Simulation summary

orthorhombic Si2CGe (100) in Pmn2_1, 6.5 Å thick film / SevenNet-0 (machine-learned potential) / surface energy σ 0.77 J/m2